Computed values

the Ti6MoCo5(010) surface in Cmmm (film 18.8 angstroms in thickness) was studied in vdW-DF-C09 (remark: doubtful: it includes the strain energy of another functional's geometry), where its surface energy equals 2.55 J m-2.
Within HSE06, a V_Ge^{0} center (site 3 of 3) in ordered Sn0.4Ge0.6Se0.4Te0.6 in R3m (40-atom cell, μi = μi(pure element)) (remark: doubtful: it includes the strain energy of another functional's geometry) is found to have an energy of formation of 0.12 eV.
Within r²SCAN, the Mg2ScPd2(11-20) surface in P-3m1 (film 9.0 angstroms in thickness) is found to have an avg. NN distance rNN of 2.673 Å, a slab thickness between the outermost nuclei of 6.743 Å and a smallest interatomic separation of 2.615 Å.
A Ti_Sc center (next to 2 As and 3 S) in Sc8As4S3 in C2/m (1-in-16 replacement) was studied in PBEsol, where its density of electronic states g(E) within roughly 0.4 eV on either side of the Fermi level equals 0.429 states/eV per atom.